DFT results

With DFT (r2SCAN), we obtain for Ca6PtO8 in Fm-3m a hole mass (harmonic mean over directions) of 2.100 m_e.

With DFT (PBEsol), we obtain for AlAsSnSe in P3m1 a hole mass (harmonic mean over directions) of 0.303 m_e.

With hybrid DFT (HSE06), we obtain for Sr2RuGaO6 in Fm-3m (remark: not the ground state) a hole mass (harmonic mean over directions) of 1.801 m_e and a largest spin moment on one atom of 1.806 μB.

Calculations on H4SnNI3 in R3 with DFT (r2SCAN) yield a hole mass (harmonic mean over directions) of 0.429 m_e.

With DFT (r2SCAN), we obtain for Ge2SnS2Te in P3m1 a hole mass (harmonic mean over directions) of 0.371 m_e.

Calculations on NaCu2AsTe4 in I-42m with MS-B86bl (remark: doubtful: the gap is so narrow that the bands may be inverted) yield a hole mass (harmonic mean over directions) of 0.476 m_e.

Calculations on Cu2ZnSiS2Te2 in Fmm2 with DFT (r2SCAN) yield a hole mass (harmonic mean over directions) of 0.443 m_e.

Calculations on Au2SrSnCl6 in R-3 with DFT (PBEsol) yield a hole mass (harmonic mean over directions) of 2.188 m_e and a highest zone-centre vibration of the computed cell of 250.5 cm⁻¹.

With WC, we obtain for Cd2HgZnTe4 in Cm a hole mass (harmonic mean over directions) of 0.091 m_e.

With EV93, we obtain for Sc2InAl2N5 in R3m a hole mass (harmonic mean over directions) of 0.649 m_e.

Calculations on Mg4Bi2AsPO12 in Amm2 with DFT (LDA) (remark: doubtful) yield a hole mass (harmonic mean over directions) of 2.214 m_e.

Calculations on K2AuCuSe2 in C2/m with TASK (remark: doubtful) yield a hole mass (harmonic mean over directions) of 0.484 m_e.

Calculations on Ba2MgS2I2 in I4/mmm with DFT (r2SCAN) yield a hole mass (harmonic mean over directions) of 0.878 m_e.

Calculations on Rb2NaNbSe4 in I-42m with MS1 yield a hole mass (harmonic mean over directions) of 1.188 m_e.

With DFT (PBEsol), we obtain for MgZnPtO4 in Imma a hole mass (harmonic mean over directions) of 1.676 m_e, a shear modulus (Hill average) of 61.17 GPa, a Young's modulus (Hill average) of 162.2 GPa, a Poisson's ratio (Hill average) of 0.326, a longitudinal speed of sound in a polycrystal of 5.599 km/s and a transverse speed of sound in a polycrystal of 2.846 km/s.

With DFT (PBEsol), we obtain for Cs2AuP in Cmcm a hole mass (harmonic mean over directions) of 0.671 m_e, a shear modulus (Hill average) of 6.43 GPa, a Young's modulus (Hill average) of 17.37 GPa, a highest zone-centre vibration of the computed cell of 300.9 cm⁻¹, a Poisson's ratio (Hill average) of 0.351 and a longitudinal speed of sound in a polycrystal of 2.131 km/s.

Calculations on K3CdH5 in I4/mcm with DFT (r2SCAN) yield a hole mass (harmonic mean over directions) of 2.453 m_e.

Calculations on YAgS2 in P-3m1 with DFT (LDA) yield a hole mass (harmonic mean over directions) of 0.348 m_e, a shear modulus (Hill average) of 22.84 GPa, a Young's modulus (Hill average) of 62.86 GPa, an elastic constant C11 of 133.2 GPa and an elastic constant C12 of 57.90 GPa.

With SG4, we obtain for CuBSSe in I212121 a hole mass (harmonic mean over directions) of 0.574 m_e.

With DFT (PBEsol), we obtain for CaSeO4 in I-4 (remark: doubtful) a hole mass (harmonic mean over directions) of 7.018 m_e.

Calculations on InGaAl3N5 in Imm2 with TASK (remark: doubtful) yield a hole mass (harmonic mean over directions) of 0.683 m_e.

With EV93, we obtain for Al2BN2P in Imm2 a hole mass (harmonic mean over directions) of 0.470 m_e.

Calculations on CaHgBr2 in R-3m with r2SCAN+rVV10+SOC yield a hole mass (harmonic mean over directions) of 1.771 m_e.

With TASK, we obtain for N4S5 in P21 (remark: doubtful) a hole mass (harmonic mean over directions) of 2.437 m_e.

With r2SCAN+rVV10, we obtain for Zr3Se3S2Te in P1 a hole mass (harmonic mean over directions) of 0.340 m_e.

With r2SCAN+D3(BJ), we obtain for Na2SnGeTe4 in Fmm2 (remark: doubtful) a hole mass (harmonic mean over directions) of 0.820 m_e.

Calculations on BaPH in R3m with DFT (PBEsol) yield a hole mass (harmonic mean over directions) of 0.323 m_e, a shear modulus (Hill average) of 19.40 GPa, a Young's modulus (Hill average) of 49.26 GPa, an elastic constant C11 of 67.10 GPa and an elastic constant C12 of 24.72 GPa.

With DFT (PBEsol), we obtain for AgZn2AlS4 in I-42m a hole mass (harmonic mean over directions) of 0.532 m_e, a shear modulus (Hill average) of 28.06 GPa, a Young's modulus (Hill average) of 75.08 GPa, an elastic constant C11 of 100.5 GPa, an elastic constant C12 of 65.21 GPa and an elastic constant C13 of 66.00 GPa.

Calculations on In2Al5Sb7 in R3m with DFT (LDA) yield a hole mass (harmonic mean over directions) of 0.115 m_e.

Calculations on ScIn2Ga2N5 in R3m with DFT (PBEsol) yield a hole mass (harmonic mean over directions) of 0.372 m_e, a shear modulus (Hill average) of 58.31 GPa, a Young's modulus (Hill average) of 155.1 GPa, an elastic constant C11 of 248.7 GPa and an elastic constant C12 of 104.5 GPa.

With DFT (r2SCAN), we obtain for CsKPdCl4 in Pmmm (remark: doubtful) a hole mass (harmonic mean over directions) of 4.281 m_e.

Calculations on Rb2H2SSe in Pm with rMGGAC yield a hole mass (harmonic mean over directions) of 1.213 m_e.